First-principles data

Within vdW-DF2, a (100) slab of IrO$_{5}$Ti$_{2}$ (space group C2/m, no. 12) (9.6-Å-thick slab) is found to have a net magnetization of 0.01 Bohr magnetons per atom.

Within MS1, a (0001) slab of Co$_{5}$Ru$_{2}$ (approx. thickness: 14 Å, orientation: {111} (parent cubic basis), substitution: Ir for outermost Ru) is found to have a net magnetization of 1.41 Bohr magnetons per atom.

Within r2SCAN meta-GGA, a (11$\bar{2}$0) slab of Fe$_{2}$MnNi (space group P$\bar{6}$m2, no. 187) (6.1-Å-thick slab) is found to have a net magnetization of 2.65 Bohr magnetons per atom.

Within r2SCAN meta-GGA, a (11$\bar{2}$0) slab of CoIr$_{3}$Ru$_{3}$ (space group R3m, no. 160) (4.0-Å-thick slab) (remark: doubtful) is found to have a net magnetization of 0.17 Bohr magnetons per atom.

Within r2SCAN meta-GGA, a (010) slab of Ag$_{3}$F$_{7}$Mn (ca. 11 Å thick, in the ordered crystal's own setting, outermost Ag sites occupied by Na) is found to have a net magnetization of 0.27 Bohr magnetons per atom.

A (101) slab of Al$_{3}$Co$_{2}$Zn (space group P4/mmm, no. 123) (10.9-Å-thick slab) was studied in optB86b-vdW, where its net magnetization equals 0.07 Bohr magnetons per atom.

A (110) slab of Al$_{3}$FeMn$_{2}$ (space group P4/mmm, no. 123) (4.0-Å-thick slab) was studied in PBEsol+SOC, where its net magnetization equals 1.31 Bohr magnetons per atom.

Fe$_{6}$Ni$_{2}$Pt (space group C2/m, no. 12) was studied in AM05, where its net magnetization equals 1.89 Bohr magnetons per atom.

Within r2SCAN+rVV10, CrN$_{5}$Nb$_{4}$ (space group I4/m, no. 87) is found to have a net magnetization of 0.27 Bohr magnetons per atom.

A (010) slab of gadolinium disilicate (space group P2$_{1}$/c, no. 14) (5.5-Å-thick slab) was studied in HSE06 hybrid DFT, where its net magnetization equals 1.27 Bohr magnetons per atom.

Within r2SCAN+rVV10, Fe$_{2}$O$_{6}$Sr (space group P$\bar{3}$1m, no. 162) is found to have a net magnetization of 0.67 Bohr magnetons per atom.

Within DFT (PBEsol), a (11$\bar{2}$0) slab of Co$_{2}$NiPd (space group P$\bar{6}$m2, no. 187) (5.1-Å-thick slab) is found to have a net magnetization of 1.14 Bohr magnetons per atom.

A (100) slab of FeIr$_{3}$Ru (space group C2/m, no. 12) (9.7-Å-thick slab) was studied in r2SCAN meta-GGA (remark: doubtful), where its net magnetization equals 0.54 Bohr magnetons per atom.

The (001) surface of NiPt (space group I41/amd) (7.6 Å film) was studied in HSE06 hybrid DFT, where its net magnetization equals 0.76 Bohr magnetons per atom.

A (11$\bar{2}$0) slab of CaO$_{4}$Pu (space group R$\bar{3}$m, no. 166) (3.8-Å-thick slab) was studied in PBEsol+U+SOC, where its net magnetization equals 0.26 Bohr magnetons per atom.

A (110) slab of Co$_{2}$FeNi$_{2}$Pt$_{5}$ (space group P2/m, no. 10) (4.6-Å-thick slab) was studied in HSE06 hybrid DFT, where its net magnetization equals 1.21 Bohr magnetons per atom.

A (010) slab of CrF$_{4}$Na$_{2}$ (space group P2$_{1}$/c, no. 14) (18.7-Å-thick slab) was studied in vdW-DF-C09, where its net magnetization equals 0.57 Bohr magnetons per atom.

Within DFT (PBEsol), a (110) slab of Co$_{4}$NiRu (space group Amm2, no. 38) (5.3-Å-thick slab) is found to have a net magnetization of 1.20 Bohr magnetons per atom.

Within HSE06 hybrid DFT, a (100) slab of Fe$_{5}$Ni$_{7}$ (space group C2/m, no. 12) (15.8-Å-thick slab) (remark: doubtful: the cells may be in different spin or electronic states, so their differences needn't come from the stated change) is found to have a net magnetization of 1.75 Bohr magnetons per atom.

GaNiV$_{6}$ (space group Pm$\bar{3}$, no. 200) was studied in r2SCAN meta-GGA, where its net magnetization equals 0.36 Bohr magnetons per atom.

Co4Pt2Cu (space group R-3m) was studied in DFT (PBEsol), where its net magnetization equals 1.06 Bohr magnetons per atom.

A (0001) slab of cobalt metal (space group P6/mmm, no. 191) (10.4-Å-thick slab) was studied in r2SCAN meta-GGA, where its net magnetization equals 1.79 Bohr magnetons per atom.

Within DFT (PBEsol), a (11$\bar{2}$0) slab of Co$_{3}$NiPd (space group R3m, no. 160) (7.6-Å-thick slab) is found to have a net magnetization of 1.25 Bohr magnetons per atom.

Within sX-LDA, BaBiO$_{6}$Rh (space group P312, no. 149) is found to have a net magnetization of 0.22 Bohr magnetons per atom.